Simulation summary

Pt5Zn3 [Cmmm] by PBEsol -> bulk modulus 222 GPa
CsMgAgS2 [#67] by MACE-MPA-0+D3(BJ) (machine-learned potential) -> bulk modulus 20 GPa
rock-salt scandium monophosphide [#225] by PBEsol -> bulk modulus 104 GPa
cadmium pyrovanadate [#12] by r2SCAN -> bulk modulus 96 GPa
BeZnCd4Te6 [#8] by PET-MAD-S 1.6 (machine-learned potential) -> bulk modulus 42 GPa
CdPbS2 [C2/m] by HSE06 -> bulk modulus 63 GPa
Pd2Zn5 [#127] by PBEsol -> bulk modulus 125 GPa
HgPtCl6 [C2/m] by PET-OMat-S+D3(BJ) (machine-learned potential) -> bulk modulus 21 GPa